Calculated properties

Formula; Space group; Case; Theory; Remark; Defect formation enthalpy ΔHf [eV]
In₃GaP₄; I2₁2₁2₁, no. 24; neutral P on the In site (site 2 of 3), vs. pure elements, 32 atoms/cell; r2SCAN; doubtful: it includes the strain energy of another functional's geometry; 2.83
ZnIn₂SSe₃; P1, no. 1; neutral Se on the S site, vs. pure elements, 35 atoms/cell; optB88-vdW; doubtful: it includes the strain energy of another functional's geometry; 0.33
KLi₆BiO₆; R3̄m, no. 166; neutral Li vacancy, vs. pure elements, 28 atoms/cell; LDA; doubtful: it includes the strain energy of another functional's geometry; 4.86
Si5Ge3Sn2; Imm2; neutral Sn vacancy (next to 2 Ge and 2 Si), 30-atom cell, from the pure elements; revTPSS; doubtful: it includes the strain energy of another functional's geometry; 2.04
VNbMo₂O₁₀; P4mm, no. 99; neutral O vacancy (next to 1 Mo and 1 Nb), vs. pure elements, 28 atoms/cell; LDA; doubtful: it includes the strain energy of another functional's geometry; 5.93
Ca₂AuZn₄Si₃; P4̄m2, no. 115; neutral Si vacancy (8-fold site), vs. pure elements, 30 atoms/cell; r²SCAN+SOC; doubtful: it includes the strain energy of another functional's geometry; 1.21
In3Ga3As2Sb4; P3m1; neutral In vacancy (site 1 of 3), 36-atom cell, from the pure elements; r2SCAN; -; 1.97
GeSi₇; C2/m, no. 12; neutral Si vacancy (site 1 of 7), in the germanium-rich limit, using a cell of 48 atoms; PBEsol; -; 3.31
W₂S₃Se; Imm2, no. 44; neutral interstitial H, vs. pure elements, 24 atoms/cell; r²SCAN+rVV10+SOC; doubtful: it includes the strain energy of another functional's geometry; 1.43
AsP; P3m1, no. 156; neutral P vacancy, in the arsenic-rich limit, using a cell of 36 atoms; r²SCAN+D3(BJ); -; 1.59
CdZn₇S₆Te₂; Cm, no. 8; neutral interstitial Li, vs. pure elements, 32 atoms/cell; r2SCAN; -; 0.67
La₅Sb₃Br; P6₃/mcm, no. 193; neutral Sb vacancy, vs. pure elements, 36 atoms/cell; HSE06; doubtful: it includes the strain energy of another functional's geometry; 4.43
HfZr₂TiN₄; I4̄m2, no. 119; neutral Zr on the Ti site, vs. pure elements, 32 atoms/cell; PBEsol; -; -0.27
MgYSc4Se8; R3m; neutral Se vacancy (next to 4 Sc), 28-atom cell, from the pure elements; PBEsol; -; 4.32
Hf5AlSn2; C2/c; neutral Sn-on-Al antisite, 32-atom cell, from the pure elements; r2SCAN; -; -0.02
Fe₃CoNi₈; Cmmm, no. 65; neutral Fe vacancy (next to 1 Co and 11 Ni), vs. pure elements, 24 atoms/cell; r2SCAN; -; 2.22
Ba3LaRu2O9; P63/mmc; neutral O interstitial, 30-atom cell, from the pure elements; r2SCAN; -; 0.68
LaRh₂GaGe; I4mm, no. 107; neutral Ga on the Ge site, vs. pure elements, 25 atoms/cell; r²SCAN+SOC; doubtful: it includes the strain energy of another functional's geometry; 0.24
Nb₁₀Ge₇; P3̄1m, no. 162; neutral Nb vacancy (site 1 of 3), in the niobium-rich limit, using a cell of 34 atoms; r2SCAN; -; 1.78
Au₂BrI; Cmme, no. 67; neutral I self-interstitial, vs. pure elements, 32 atoms/cell; r²SCAN+D3(BJ); -; 1.25
Sr₃CaRh₈; Cm, no. 8; neutral Sr vacancy (next to 3 Ca, 12 Rh and 1 Sr), vs. pure elements, 36 atoms/cell; r2SCAN; -; 2.98
Rb2LaBiS4; P2/m; neutral S vacancy (next to 2 Bi and 1 La), 32-atom cell, from the pure elements; MACE-MPA-0 (machine-learned potential); -; 2.44
ScHf₃Al₈; P3m1, no. 156; neutral interstitial N, vs. pure elements, 36 atoms/cell; TM; doubtful: it includes the strain energy of another functional's geometry; -0.89
W₃MoS₅Te₃; Pm, no. 6; neutral Te vacancy (site 2 of 3), vs. pure elements, 24 atoms/cell; PET-OMat-S (machine-learned potential); doubtful: it includes the strain energy of another functional's geometry; 1.94
WMo; Amm2, no. 38; neutral Mo on the W site (site 3 of 3), in the molybdenum-rich limit, using a cell of 36 atoms; HSE06; doubtful: it includes the strain energy of another functional's geometry; 0.03
In2Ga3AlN6; R3; neutral Ga-on-In antisite (site 1 of 2), 24-atom cell, from the pure elements; r2SCAN; -; -1.32
HfNi₄Si₂; P4₂/mnm, no. 136; neutral Ni on the Si site, vs. pure elements, 28 atoms/cell; HSE06; doubtful: it includes the strain energy of another functional's geometry; 2.36
IrGaO4; I41md; neutral O interstitial, 24-atom cell, from the pure elements; MS-PBEl; doubtful: it includes the strain energy of another functional's geometry; 3.59
PdRh2Se4; I41/amd; neutral Pd vacancy, 28-atom cell, from the pure elements; PBEsol; -; 0.92
Zr₈NO₃; C2/m, no. 12; neutral O vacancy (site 1 of 2), vs. pure elements, 36 atoms/cell; r2SCAN; -; 5.64
Hf8C3N2; C2/m; neutral C vacancy (site 2 of 2), 26-atom cell, from the pure elements; optB88-vdW; doubtful: it includes the strain energy of another functional's geometry; 3.51
SrPd₂ZnGa; I4̄m2, no. 119; neutral Sr vacancy, vs. pure elements, 25 atoms/cell; OFR2; doubtful: it includes the strain energy of another functional's geometry; 3.60